Calculated properties

[r²SCAN + spin-orbit coupling] LaCO (C2/m), electrons: Seebeck coefficient at 300 K (doping 1e+18 per cm³) = -658 μV/K, Seebeck coefficient at 300 K (doping 1e+19 per cm³) = -459 μV/K, Seebeck coefficient at 300 K (doping 1e+20 per cm³) = -263 μV/K, Seebeck coefficient at 300 K (doping 1e+21 per cm³) = -80 μV/K
[r²SCAN + spin-orbit coupling] Mg3Zr2TiN6 (C2/m), electrons (remark: The undoped crystal's own electrons and holes change the coefficient by 10 μV/K or more up to 10¹⁸ per cm³ at 900 K, and the second set's often at heavier doping and lower temperature too. Those values hang on the gap, and on giving electrons and holes the same relaxation time. r2SCAN usually makes a gap too narrow. HSE06 gives these bands a gap of 1.72 eV): Seebeck coefficient at 300 K (doping 1e+18 per cm³) = -490 μV/K, Seebeck coefficient at 300 K (doping 1e+19 per cm³) = -300 μV/K, Seebeck coefficient at 300 K (doping 1e+20 per cm³) = -138 μV/K, Seebeck coefficient at 300 K (doping 1e+21 per cm³) = -40 μV/K
[HSE06 + spin-orbit coupling] rutile germanium dioxide (P4_2/mnm), electrons: Seebeck coefficient at 300 K (doping 1e+18 per cm³) = -328 μV/K, Seebeck coefficient at 300 K (doping 1e+19 per cm³) = -148 μV/K, Seebeck coefficient at 300 K (doping 1e+20 per cm³) = -40 μV/K
[HSE06 + spin-orbit coupling] Ga3AlN4 (P-43m), holes: Seebeck coefficient at 300 K (doping 1e+18 per cm³) = 668 μV/K, Seebeck coefficient at 300 K (doping 1e+19 per cm³) = 469 μV/K, Seebeck coefficient at 300 K (doping 1e+20 per cm³) = 274 μV/K, Seebeck coefficient at 300 K (doping 1e+21 per cm³) = 101 μV/K
[HSE06 + spin-orbit coupling] Sb2TeS2 (R3m), electrons: Seebeck coefficient at 300 K (doping 1e+18 per cm³) = -396 μV/K, Seebeck coefficient at 300 K (doping 1e+19 per cm³) = -202 μV/K, Seebeck coefficient at 300 K (doping 1e+20 per cm³) = -67 μV/K
[HSE06 + spin-orbit coupling] lithium thiophosphate (Li3PS4) (Pmn2_1), holes: Seebeck coefficient at 300 K (doping 1e+18 per cm³) = 571 μV/K, Seebeck coefficient at 300 K (doping 1e+19 per cm³) = 375 μV/K, Seebeck coefficient at 300 K (doping 1e+20 per cm³) = 201 μV/K, Seebeck coefficient at 300 K (doping 1e+21 per cm³) = 94 μV/K
[HSE06 + spin-orbit coupling] YBi2O4F (P4/mmm), electrons: Seebeck coefficient at 300 K (doping 1e+18 per cm³) = -343 μV/K, Seebeck coefficient at 300 K (doping 1e+19 per cm³) = -160 μV/K, Seebeck coefficient at 300 K (doping 1e+20 per cm³) = -45 μV/K
[r²SCAN + spin-orbit coupling] Zn2SnSiN4 (Pmn2_1), electrons: Seebeck coefficient at 300 K (doping 1e+18 per cm³) = -302 μV/K, Seebeck coefficient at 300 K (doping 1e+19 per cm³) = -128 μV/K, Seebeck coefficient at 300 K (doping 1e+20 per cm³) = -35 μV/K